r²SCAN predicts that Pd5Al3 [I4/mmm] has a bulk modulus of 173 GPa.

r2SCAN+rVV10 predicts that CuAu-type GaCuSe2 has a bulk modulus of 74 GPa. In the lab, GaCuSe2 (chalcopyrite, I-42d) shows a bulk modulus of 71 GPa.

r²SCAN gives NaLi2PS4 [I-42m] a bulk modulus of 31 GPa.

r2SCAN+U predicts that chromium uranium oxide (Cr2UO6) [P-31m] has a bulk modulus of 218 GPa.

r2SCAN+rVV10 gives Ho5AsTe5 [C2/m] a bulk modulus of 59 GPa.

r2SCAN+rVV10 gives CsAsBr4 [C2/m] a bulk modulus of 10 GPa.

r²SCAN gives Sc3ReSi3 [Pnma] a bulk modulus of 128 GPa.

r²SCAN predicts that titanium ruthenium oxide (Ti3RuO8) [Immm] has a bulk modulus of 242 GPa.

r2SCAN+rVV10 gives potassium lead oxide (K2PbO2) [P-1] a bulk modulus of 27 GPa.

r²SCAN gives LiMg2Ag2 [Cmcm] a bulk modulus of 56 GPa.

LDA predicts that LaPd6Si4 [P-6m2] has a bulk modulus of 185 GPa.

r2SCAN+rVV10 predicts that mercury cadmium sulfide (HgCd4S5) [I-4] has a bulk modulus of 63 GPa.

PBEsol gives FeAl3Si2 [Pbcn] a bulk modulus of 125 GPa.

r²SCAN predicts that intermetallic Gd2RuGa4Sn2 [I4/mmm] has a bulk modulus of 79 GPa.

r2SCAN+rVV10 gives K2TeS3 [P-3] a bulk modulus of 15 GPa.

r²SCAN predicts that intermetallic Li2CuIn2 [R-3m] has a bulk modulus of 54 GPa.